Nb6Mo5Pt [Immm], (001) face, 20.3 Å film | r²SCAN+D3(BJ) | work function: 4.64 eV
RbSbO2 [C2/c] | DFT (PBEsol) | calculated smallest direct gap: 2.153 eV
YbZnPb, film with its surfaces parallel to the (10-10) planes, about 8 Å thick, with Hg for the outermost Zn | hybrid DFT (HSE06) (remark: doubtful) | density of states within about 0.2 eV of the Fermi level: 0.435 states/eV per atom
LaPt3B [P4mm] | HSEsol | bulk modulus: 192 GPa
ordered Sn0.0625Ge0.875Si0.0625 [R3m], neutral germanium vacancy (site 1 of 14), 48-atom cell, from the pure elements | DFT (r2SCAN) (remark: doubtful) | defect formation energy: 2.87 eV
Ta6Ru7 [R-3m], (10-11) face, 13.1 Å film | WC | density of states within about 0.2 eV of the Fermi level: 0.965 states/eV per atom
Hf2Ni4ZnIn [P-3m1], (10-10) face, 3.6 Å film | optPBE-vdW (remark: doubtful: it includes the strain energy of another functional's geometry) | surface energy: 2.25 J/m2
YCuP [P-6m2], (11-20) face, 9.7 Å film | DFT (PBEsol) | work function: 3.76 eV
Ru2IrCo4 [Cm] | SevenNet-0 (machine-learned potential) | volume: 12.6 Å³/atom
CaOF [C2/m], nitrogen-for-oxygen substitution, 25% N | optB86b-vdW | net spin moment of the cell: 1 μB | largest spin moment on one atom: 0.434 μB
HfSb2 [Pnnm], (010) face, 18.7 Å film | DFT (PBEsol) | work function: 4.87 eV
WRh3 [I4/mmm], (100) face, 3.8 Å film | DFT (r2SCAN) | work function: 4.75 eV
Fe9Ge [C2/m], (010) face, 6.0 Å film | hybrid DFT (HSE06) | net moment: 2.66 μB/atom
Ca2ZnNSb [P4/mmm], neutral calcium vacancy, 30-atom cell, from the pure elements | PET-MAD-S 1.6 (machine-learned potential) | defect formation energy: 3.33 eV
Mg2YPd4Al [R-3m], (11-20) face, 6.8 Å film | DFT (r2SCAN) | density of states within about 0.2 eV of the Fermi level: 0.453 states/eV per atom
Ni2AuZn, (100) film, about 8 Å thick (on the ordered crystal's own axes), with Cu for the outermost Au | DFT (PBEsol) | mean distance to the nearest neighbour: 2.493 Å | height between the outermost atoms: 6.321 Å | distance from a replaced site to the nearest atom of the rest of the film: 2.468 Å
RuCoCu2 [P4/mmm] | DFT (PBEsol) | net moment: 0.48 μB/atom
Li2CaMgCl6 [R3], copper-for-calcium substitution, 1 in 4 | DFT (r2SCAN) | net spin moment of the cell: 1 μB | largest spin moment on one atom: 0.593 μB
RaB2PbO6 [R-3], Al substituting for B, 1 in 8 | r²SCAN+rVV10 | calculated gap between filled and empty levels: 2.088 eV
CsTiTe2 [C2/c], (001) surface, 5.9 Å film | DFT (PBEsol) | electron affinity: 3.73 eV
Ge9C, film with its surfaces parallel to the (010) planes, about 8 Å thick | DFT (PBEsol) | electron affinity: 4.52 eV
V2WSi2 [P4/mbm] | DFT (PBEsol) (remark: without LO-TO splitting) | top optical phonon: 494 cm-1
ordered Ta0.25Nb0.75C [Pm-3m] | PET-OMAD-S (machine-learned potential) | transverse speed of sound in a polycrystal: 3.793 km/s | elastic Debye temperature: 566.2 K
ordered Ga0.25Al0.75As0.25Sb0.75 [P3m1], (11-20) face, 4.3 Å film | DFT (PBEsol) | calculated band gap: 1.56 eV